{"compound": "amorphous Ta2O5 with 4.7 OH groups/nm²", "system": "Al atom (in AlCl; bonded to Cl, and to 3 O of the surface) of the adsorbed product of the step O-H* + O-AlMeCl* → (O)2AlCl* + CH4 (earlier: AlMe2Cl monomer binds at O-H and loses Me as CH4), areal coverage of 0.79 per square nanometer", "method": "r2SCAN+rVV10", "remark": "one small patch, and a learned potential made the glass; the surface is metastable, as it has a lower form; the product may have lower forms", "bond length Al-Cl [Å]": 2.11, "shortest bond length Al-O (to the surface) [Å]": 1.75, "longest bond length Al-O (to the surface) [Å]": 1.79, "height above the adsorbate-free surface's top heavy atom [Å]": -0.5}